Ti3MoC4 (Cmmm) was studied in r2SCAN, where its shear modulus equals 210 GPa and its Young's modulus equals 507 GPa.

Mg2Ir3Sb (#164) was studied in r2SCAN, where its energy of formation equals -0.4 eV per atom.

LuBeF5 (#62) was studied in PBE0, where its static permittivity equals 6.

Within r2SCAN, the (01-12) surface of BeAl2Ta2O9 (R-3c) is found to have a surface energy of 1.4 J/m².

Within r2SCAN+rVV10, MgB7 (#74) is found to have a shear modulus of 196 GPa and a Young's modulus of 439 GPa.

Mg18O17(O2) (#164) was studied in HSE06, where its net moment equals 0.0 μB per atom.

Within DFT (r2SCAN), ilmenite-type NiTiO3 (start: r²SCAN) is found to have a band gap of the r2SCAN run from which G0W0 starts of 2.41 eV.

The (02-21) facet of OsSi7 (#148) was studied in r2SCAN, where its work function equals 4.5 eV.